Computed values

According to RPBE on r²SCAN geometries, Be on Nb's site in NbB2 (P6/mmm) (remark: not checked against measurements) has a solution energy of Be relative to bulk Be and bulk Nb of 2.33 eV. At the r²SCAN level, a Sb dopant on an Al site (Sb_Al) in OsAl (Pm-3m) (remark: not checked against measurements) shows a solution energy of Sb relative to bulk Sb and bulk Al of 1.88 eV. At the r²SCAN+rVV10 level, one He atom in borosilicate glass with four B to 15 Si (modelled as Si30B8O72) (at one cell's lowest site, centred 3.28 Å from the nearest atom of the undisturbed glass, closest contact He to O 3.28 Å) (remark: not checked against measurements; the glass is a bond-switching model) shows a solution energy E_sol (gas-phase reference, negative = bound) of -0.04 eV and a zero-point energy correction to the solution energy of 0.01 eV. At the r²SCAN level, Cr on Al's site in PtAl2 (Fm-3m) (remark: not checked against measurements) shows a solution energy of Cr relative to bulk Cr and bulk Al of 1.52 eV. According to r²SCAN, a Ga dopant on a B site (Ga_B) in ZrB2 (P6/mmm) (rich limits set by the pure elements or spontaneous vacancies, ignoring other compounds) (remark: not checked against measurements; may not be converged with the cell's size) has a Ga impurity formation energy in the Zr-rich limit, referenced to bulk Ga of 1.20 eV and a Ga impurity formation energy in the B-rich limit, referenced to bulk Ga of 2.80 eV. At the RPBE on r²SCAN geometries level, an interstitial Fe atom (Fe_i) in MoC (P-6m2) (remark: not checked against measurements) shows a Fe defect formation energy (reference: elemental bulk Fe) of 5.50 eV. According to PBEsol on r²SCAN geometries, an interstitial Rh atom (Rh_i) in NiSi2 (Fm-3m) (remark: not checked against measurements; it pushes an atom of Ni off its site) has a Rh defect formation energy (reference: elemental bulk Rh) of 0.03 eV. According to r²SCAN on r²SCAN+rVV10 geometries, one Kr atom in a-La2Si2O7 (at one cell's lowest site, centred 2.86 Å from the nearest atom of the undisturbed glass, closest contact Kr to O 3.01 Å) (remark: not checked against measurements; a learned potential made the glass) has a solution energy E_sol (gas-phase reference, negative = bound) of 0.33 eV. According to PBEsol on rescaled r²SCAN geometries, vacancy-trapped iodine in Pt (Fm-3m) (I next to 12 Pt, including the vacancy's formation, I taken from I2 gas) (remark: not checked against measurements; run without spin, though r2SCAN would give the crystal moments) has an E_sol (no ZPE) of 2.00 eV and an impurity solution energy after r2SCAN zero-point correction of 2.01 eV. At the optB86b-vdW on r²SCAN geometries level, an Os dopant on a Zr site (Os_Zr) in ZrSi2 (Cmcm) (rich limits set by the pure elements or spontaneous vacancies, ignoring other compounds) (remark: not checked against measurements) shows an Os impurity formation energy in the Zr-rich limit, referenced to bulk Os of 3.39 eV and an Os impurity formation energy in the Si-rich limit, referenced to bulk Os of 1.38 eV. According to optB86b-vdW on r²SCAN geometries, a Li dopant on an Al site (Li_Al) in Ru2Al3 (I4/mmm) (the lowest of the inequivalent sites) (remark: not checked against measurements) has a solution energy of Li relative to bulk Li and bulk Al of 1.41 eV. At the optB86b-vdW on r²SCAN geometries level, an interstitial Ga atom (Ga_i) in TiTaN2 (I41/amd) (an ordered alloy) (remark: not checked against measurements; it pushes an atom of N off its site) shows a Ga defect formation energy (reference: elemental bulk Ga) of 9.30 eV. According to optB86b-vdW on r²SCAN geometries, In on N's site in TiN (Fm-3m) (remark: not checked against measurements) has an In impurity formation energy, referenced to bulk In and N2 of 11.10 eV. According to r²SCAN, an interstitial Ta atom (Ta_i) in Ni2Si (Pnma) (remark: not checked against measurements; the whole cell distorts, so it may depend on the cell's size; it pushes an atom of Ni off its site) has a Ta defect formation energy (reference: elemental bulk Ta) of 3.80 eV. According to r²SCAN+rVV10 on r²SCAN geometries, interstitial Mo in amorphous Y2O3 (charge +6, Fermi level at mid-gap, mean over cells' lowest sites) (remark: not checked against measurements; a learned potential made the glass; the glass settled further in some cells) has a solution energy with respect to elemental bulk Mo of 2.22 eV and a formation energy with μ_Mo set to the energy of an isolated Mo atom of -3.76 eV. According to r²SCAN+rVV10 on rescaled r²SCAN geometries, the V_Al–Br complex in TiAl3 (I4/mmm) (the lowest of the inequivalent Al sites, Br next to 4 Ti and 8 Al, including the vacancy's formation, Br taken from HBr with release of H2, removed Al referred to the pure element) (remark: not checked against measurements) has an E_sol (no ZPE) of 2.31 eV and an impurity solution energy after r2SCAN zero-point correction of 2.31 eV. According to RPBE on r²SCAN geometries, a La dopant on a Ti site (La_Ti) in Ti5Si3 (P63/mcm) (the lowest of the inequivalent sites) (remark: not checked against measurements) has a solution energy of La relative to bulk La and bulk Ti of 2.21 eV. At the r²SCAN+rVV10 on r²SCAN geometries level, interstitial Rh in amorphous Nb2O5 (charge +3, Fermi level at mid-gap, mean over cells' lowest sites) (remark: not checked against measurements; a learned potential made the glass) shows a solution energy with respect to elemental bulk Rh of -0.45 eV and a formation energy with μ_Rh set to the energy of an isolated Rh atom of -6.24 eV. According to PBEsol on r²SCAN geometries, a La dopant on a W site (La_W) in W2N (I41/amd) (remark: not checked against measurements; the host's order may not be its lowest) has a solution energy of La relative to bulk La and bulk W of 0.85 eV. According to r²SCAN+rVV10 on r²SCAN geometries, interstitial Ag in amorphous LaAlO3 (charge -1, Fermi level at mid-gap, mean over cells' lowest sites) (remark: not checked against measurements; a learned potential made the glass) has a solution energy with respect to elemental bulk Ag of 3.20 eV and a formation energy with μ_Ag set to the energy of an isolated Ag atom of 0.03 eV. At the RPBE level, vacancy-trapped boron in Ni (Fm-3m) (ferromagnetic, B next to 8 Ni, including the vacancy's formation, B taken from B2H6 with release of H2) (remark: not checked against measurements) shows an E_sol (no ZPE) of 0.92 eV and an E_sol (with ZPE) of 0.54 eV. According to PBEsol on r²SCAN geometries, a Sb dopant on a vanadium site (Sb_V) in V2N (P-31m) (rich limits set by the pure elements or spontaneous vacancies, ignoring other compounds) (remark: not checked against measurements) has a Sb impurity formation energy in the V-rich limit, referenced to bulk Sb of 4.89 eV and a Sb impurity formation energy in the N-rich limit, referenced to bulk Sb of 3.21 eV. According to RPBE on rescaled r²SCAN geometries, the V_Si–He complex in Ni3Si (Pm-3m) (He next to 12 Ni, including the vacancy's formation, He taken from He gas, removed Si referred to the pure element) (remark: not checked against measurements) has an E_sol (no ZPE) of 5.02 eV and an impurity solution energy after r2SCAN zero-point correction of 5.09 eV. At the r²SCAN level, interstitial Ga in amorphous LaAlO3 (charge +3, Fermi level at mid-gap, mean over cells' lowest sites) (remark: not checked against measurements; a learned potential made the glass; the glass settled further in some cells) shows a solution energy with respect to elemental bulk Ga of 0.05 eV and a formation energy with μ_Ga set to the energy of an isolated Ga atom of -2.79 eV.